DFT results

Within r²SCAN, KZn(CO3)F (space group No. 188) is found to have a maximum thickness-shear electromechanical coupling coefficient k² of 0.6 %, a maximum e_31,f of a clamped film of 0.15 C/m2 and a largest energy harvesting figure of merit e_31,f²/ε of 0.37 GPa. Within r²SCAN, Li4SrN2 (space group No. 141) is found to have an E_above_hull of 0.0 meV/atom, a cohesive energy E_c of 3.06 eV atom⁻¹ and a ρ_calc of 2.46 g cm⁻³. Within r²SCAN, La5InS8 (space group No. 82) is found to have an isochoric specific heat capacity (298 K) of 0.310 J/(g K). Within r2SCAN+SOC, RbPt2Se3 (space group No. 166) (remark: The undoped crystal's own electrons and holes change the coefficient by 10 μV/K or more up to 10¹⁹ per cm³ at 900 K, and the second set's often at heavier doping and lower temperature too. Those values, of which some even have their sign reversed, hang on the gap, and on giving electrons and holes the same relaxation time. r2SCAN usually makes a gap too narrow. HSE06 gives these bands a gap of 1.53 eV) is found to have an a-axis electrical conductivity per relaxation time σ/τ of the undoped material at 600 K of 0.0011 ×10¹⁸ per Ω m s, an a-axis electrical conductivity per relaxation time σ/τ of the undoped material at 900 K of 0.047 ×10¹⁸ per Ω m s, an undoped electrical conductivity over relaxation time along the c axis at 600 K of 0.00053 ×10¹⁸ per Ω m s and an undoped electrical conductivity over relaxation time along the c axis at 900 K of 0.021 ×10¹⁸ per Ω m s. Within HSE06, KZnAs (space group No. 187) is found to have an ε_∞ of 7.46, an index of refraction of 2.73, an optical birefringence of 0.995, an electronic zero-frequency reflectivity R(0) of 0.215 and a clamped-ion polarisability of 12.6 Å³ per formula unit. NdCuSe2 (space group No. 14) was studied in r²SCAN (remark: 4f levels left out), where its theoretical smallest direct band-gap energy E_g,dir equals 1.06 eV. TlC3H2S (space group No. 2) was studied in r2SCAN+SOC, where its thermopower S (undoped, T = 900 K) equals -372 μV K⁻¹. N-type carriers in cotunnite-type barium hydride was studied in r2SCAN+SOC, where its thermoelectric power at 900 K and a carrier density of 1e+18 cm⁻³ equals -708 μV K⁻¹, its thermoelectric power at 900 K and a carrier density of 1e+19 cm⁻³ equals -510 μV K⁻¹, its thermoelectric power at 900 K and a carrier density of 1e+20 cm⁻³ equals -314 μV K⁻¹ and its thermoelectric power at 900 K and a carrier density of 1e+21 cm⁻³ equals -139 μV K⁻¹. Within r²SCAN, La2Zr2O5Se2 (space group No. 139) (evaluated at temperature T = 600 K) is found to have a median free path of the heat carriers of 20 nm, a median group velocity of heat-carrying phonons of 2.7 km s⁻¹ and a median τ_ph (heat carriers) of 5.7 ps. Within r2SCAN+U, MnZrF6 (space group R-3) (at 300 K) is found to have a lattice thermal conductivity (κ_l) along [100] of 1.5 W/(m K), a lattice thermal conductivity along [010] of 1.5 W/(m K) and a κ_ph ∥ c of 1.6 W/(m K). N-type carriers in NaCaIrH6 (space group No. 216) was studied in r2SCAN+SOC, where its thermoelectric power at 600 K and a carrier density of 1e+18 cm⁻³ equals -599 μV K⁻¹, its thermoelectric power at 600 K and a carrier density of 1e+19 cm⁻³ equals -401 μV K⁻¹, its thermoelectric power at 600 K and a carrier density of 1e+20 cm⁻³ equals -211 μV K⁻¹ and its thermoelectric power at 600 K and a carrier density of 1e+21 cm⁻³ equals -68 μV K⁻¹. YNi2Ge2 (space group No. 139) was studied in r²SCAN, where its T_c (μ* = 0.10) equals 0.93 K and its T_c (μ* = 0.16) equals 0.19 K. MgZrIrIn (space group No. 216) was studied in r²SCAN (remark: signs depend on the cell's orientation), where its 41 component of the linear electro-optic tensor r equals -0.91 pm/V. alpha-SrGe(PO4)2 was studied in r²SCAN, where its square root of the per-axis mean-square displacement (MSD) of Sr at 298 K equals 0.092 Å, its square root of the per-axis mean-square displacement (MSD) of Ge at 298 K equals 0.063 Å, its square root of the per-axis mean-square displacement (MSD) of P at 298 K equals 0.064 Å and its square root of the per-axis mean-square displacement (MSD) of O at 298 K equals 0.087 Å. strontium pyroniobate (space group No. 63) was studied in r²SCAN, where its Δa/a_0 in percent at a ΔV/V_0 of 1% equals 0.16, its percent change in lattice parameter b per 1% change in volume equals 0.54 and its percent change in lattice parameter c per 1% change in volume equals 0.30. Within r2SCAN+rVV10, AgInTeS (space group Cc) is found to have a vibrational free energy F_vib at T = 50 K of 23 meV/atom, a vibrational free energy F_vib at T = 100 K of 16 meV/atom, a vibrational free energy F_vib at T = 200 K of -12 meV/atom, a vibrational free energy F_vib at T = 298 K of -51 meV/atom, a vibrational free energy F_vib at T = 600 K of -215 meV/atom and a vibrational free energy F_vib at T = 1000 K of -492 meV/atom. Within r²SCAN, SrCaGe (space group No. 62) is found to have an average vibrational frequency of the strontium atoms of 93 1/cm, an average vibrational frequency of the calcium atoms of 167 1/cm and an average vibrational frequency of the germanium atoms of 118 1/cm. NaCl-type scandium monosulfide was studied in r²SCAN, where its energy below which phonons contribute half of the electrical resistivity at 77 K equals 14 meV. Within r2SCAN+SOC, n-type carriers in CdIn2GeAs4 (space group No. 121) (remark: The undoped crystal's own electrons and holes change the coefficient by 10 μV/K or more up to 10¹⁸ per cm³ at 600 K and up to 10¹⁸ at 900 K, and the second set's often at heavier doping and lower temperature too. Those values hang on the gap, and on giving electrons and holes the same relaxation time. r2SCAN usually makes a gap too narrow. HSE06 gives these bands a gap of 0.44 eV) is found to have a highest power factor normalised by the relaxation time at 300 K of 0.41 ×10¹⁰ W/(m K² s), a highest power factor normalised by the relaxation time at 600 K of 1.5 ×10¹⁰ W/(m K² s) and a highest power factor normalised by the relaxation time at 900 K of 3.3 ×10¹⁰ W/(m K² s). N-type carriers in Ga2GeO4 (space group No. 40) was studied in r2SCAN+SOC, where its highest power factor normalised by the relaxation time at 300 K equals 18 ×10¹⁰ W/(m K² s), its highest power factor normalised by the relaxation time at 600 K equals 40 ×10¹⁰ W/(m K² s) and its highest power factor normalised by the relaxation time at 900 K equals 52 ×10¹⁰ W/(m K² s). Within r2SCAN+rVV10 and r2SCAN, titanium trisulfide (space group No. 63) is found to have a centre of the most intense infrared absorption band of 273 1/cm, an absolute infrared intensity of the most intense band of 1020 km/mol, a combined IR intensity of all vibrational modes of 1308 km/mol and a maximum polar LO phonon wavenumber of 565 1/cm. N-type carriers in CaCuN (space group No. 131) was studied in HSE06+SOC, where its highest power factor normalised by the relaxation time at 300 K equals 18 ×10¹⁰ W/(m K² s), its highest power factor normalised by the relaxation time at 600 K equals 37 ×10¹⁰ W/(m K² s) and its highest power factor normalised by the relaxation time at 900 K equals 56 ×10¹⁰ W/(m K² s). LaRhC2 (space group No. 76) was studied in r2SCAN+SOC (remark: The undoped crystal's own electrons and holes change the coefficient by 10 μV/K or more up to 10²⁰ per cm³ at 300 K, up to 10²⁰ at 600 K and up to 10²¹ at 900 K, and the second set's often at heavier doping and lower temperature too. Those values hang on the gap, and on giving electrons and holes the same relaxation time. r2SCAN can close a real gap. HSE06 gives these bands a gap of 0.19 eV), where its undoped Seebeck coefficient α at 300 K (scattering rate ∝ DOS) equals 24 μV K⁻¹, its undoped Seebeck coefficient α at 600 K (scattering rate ∝ DOS) equals 55 μV K⁻¹ and its undoped Seebeck coefficient α at 900 K (scattering rate ∝ DOS) equals 64 μV K⁻¹. KMnP (space group No. 129) (evaluated at temperature T = 300 K) was studied in r²SCAN, where its cubic anharmonic force as a percentage of the harmonic force at classical thermal displacements equals 21, its percentage contribution of four-phonon processes to the scattering of heat-carrying phonons equals 7 and its 100 × κ_C/(κ_P + κ_C) equals 1.